First-principles data

CuAlP2S6 [R3] by r2SCAN (remark: signs depend on the cell's orientation) → d22 coefficient for second-harmonic generation -6.67 pm/V, d11 coefficient for second-harmonic generation 2.93 pm/V, d33 coefficient for second-harmonic generation -2.33 pm/V, d31 coefficient for second-harmonic generation 0.31 pm/V
Zn₅SeS₄ [P3m1, #156] by r2SCAN (remark: signs depend on the cell's orientation) → d33 coefficient for second-harmonic generation -13.3 pm/V, d31 coefficient for second-harmonic generation 4.96 pm/V, d22 coefficient for second-harmonic generation -0.57 pm/V
InPt₂Ti₂Sb [I-42d, #122] by r2SCAN (remark: signs depend on the cell's orientation) → d14 coefficient for second-harmonic generation -43.3 pm/V
AlNb₃P₆O₂₄ [R3, #146] by r2SCAN (remark: signs depend on the cell's orientation) → d33 coefficient for second-harmonic generation -2.00 pm/V, d11 coefficient for second-harmonic generation -1.35 pm/V, d22 coefficient for second-harmonic generation 1.12 pm/V, d31 coefficient for second-harmonic generation 0.83 pm/V
α-GaPO4 [P3121] by r2SCAN (remark: signs depend on the cell's orientation) → d11 coefficient for second-harmonic generation 0.94 pm/V
Sn₃SrS₄ [Pm, #6] by r2SCAN (remark: signs depend on the cell's orientation) → d12 coefficient for second-harmonic generation 29.6 pm/V, d11 coefficient for second-harmonic generation 20.9 pm/V, d13 coefficient for second-harmonic generation 19.6 pm/V, d32 coefficient for second-harmonic generation 14.4 pm/V, d33 coefficient for second-harmonic generation -11.1 pm/V, d31 coefficient for second-harmonic generation -2.02 pm/V
NiFeTi₂Sb₂ [R3m, #160] by r2SCAN (remark: signs depend on the cell's orientation) → d33 coefficient for second-harmonic generation -197 pm/V, d31 coefficient for second-harmonic generation -52.5 pm/V, d22 coefficient for second-harmonic generation -42.5 pm/V
hexagonal mercury monoxide by r2SCAN (remark: signs depend on the cell's orientation) → d11 coefficient for second-harmonic generation -13.4 pm/V
GaLaSe₂ [Pm, #6] by r2SCAN (remark: signs depend on the cell's orientation) → d33 coefficient for second-harmonic generation -43.3 pm/V, d11 coefficient for second-harmonic generation -32.8 pm/V, d32 coefficient for second-harmonic generation 31.0 pm/V, d12 coefficient for second-harmonic generation -20.3 pm/V, d31 coefficient for second-harmonic generation 15.0 pm/V, d13 coefficient for second-harmonic generation -14.5 pm/V
AgZnAsS3 [Cc] by r2SCAN (remark: signs depend on the cell's orientation) → d33 coefficient for second-harmonic generation -23.0 pm/V, d12 coefficient for second-harmonic generation -22.7 pm/V, d11 coefficient for second-harmonic generation 18.3 pm/V, d31 coefficient for second-harmonic generation 7.98 pm/V, d13 coefficient for second-harmonic generation 2.00 pm/V, d32 coefficient for second-harmonic generation -0.81 pm/V
ScAg₅F₈ [C2, #5] by r2SCAN (remark: signs depend on the cell's orientation) → d16 coefficient for second-harmonic generation -4.25 pm/V, d22 coefficient for second-harmonic generation -2.58 pm/V, d23 coefficient for second-harmonic generation -1.03 pm/V, d14 coefficient for second-harmonic generation 0.56 pm/V
Ag₂AsPSe₄ [P1, #1] by r2SCAN (remark: signs depend on the cell's orientation) → d23 coefficient for second-harmonic generation 13.1 pm/V, d32 coefficient for second-harmonic generation -11.2 pm/V, d16 coefficient for second-harmonic generation 3.20 pm/V, d12 coefficient for second-harmonic generation -1.97 pm/V
strontium tetraborate [Pmn2₁, #31] by r2SCAN (remark: signs depend on the cell's orientation) → d33 coefficient for second-harmonic generation -1.59 pm/V, d31 coefficient for second-harmonic generation 0.90 pm/V, d32 coefficient for second-harmonic generation 0.63 pm/V
SnP₃O₉ [P312, #149] by r2SCAN (remark: signs depend on the cell's orientation) → d22 coefficient for second-harmonic generation 0.19 pm/V
Si3As4 [P-43m] by r2SCAN (remark: signs depend on the cell's orientation) → d14 coefficient for second-harmonic generation 183 pm/V
ZnBeSi₂P₄ [I-4, #82] by r2SCAN (remark: signs depend on the cell's orientation) → d14 coefficient for second-harmonic generation -35.1 pm/V, d31 coefficient for second-harmonic generation -1.63 pm/V
MgBa₂AsP [Cmc2₁, #36] by r2SCAN (remark: signs depend on the cell's orientation) → d33 coefficient for second-harmonic generation 20.2 pm/V, d31 coefficient for second-harmonic generation -10.9 pm/V, d32 coefficient for second-harmonic generation -10.5 pm/V
CuZn2GaTe4 [I-42m] by r2SCAN (remark: signs depend on the cell's orientation) → d14 coefficient for second-harmonic generation 94.6 pm/V
AlCdAgTe₃ [Cm, #8] by r2SCAN (remark: signs depend on the cell's orientation) → d11 coefficient for second-harmonic generation 80.9 pm/V, d33 coefficient for second-harmonic generation -57.3 pm/V, d13 coefficient for second-harmonic generation -42.9 pm/V, d12 coefficient for second-harmonic generation -24.7 pm/V, d32 coefficient for second-harmonic generation 17.2 pm/V, d31 coefficient for second-harmonic generation -17.2 pm/V
NdP3O9·3H2O [P-6] by r2SCAN (remark: signs depend on the cell's orientation) → d22 coefficient for second-harmonic generation -0.22 pm/V, d11 coefficient for second-harmonic generation -0.08 pm/V
sodium lithium carbonate [P-62m, #189] by r2SCAN (remark: signs depend on the cell's orientation) → d11 coefficient for second-harmonic generation -0.49 pm/V
SnGa₂O₄ [Ama2, #40] by r2SCAN (remark: signs depend on the cell's orientation) → d33 coefficient for second-harmonic generation -5.28 pm/V, d31 coefficient for second-harmonic generation -1.84 pm/V, d32 coefficient for second-harmonic generation -0.56 pm/V
Ga₂ZnTe₃S [P1, #1] by r2SCAN (remark: signs depend on the cell's orientation) → d14 coefficient for second-harmonic generation -72.7 pm/V, d13 coefficient for second-harmonic generation -15.2 pm/V, d32 coefficient for second-harmonic generation -14.9 pm/V, d16 coefficient for second-harmonic generation 13.0 pm/V, d11 coefficient for second-harmonic generation -11.7 pm/V, d22 coefficient for second-harmonic generation -8.04 pm/V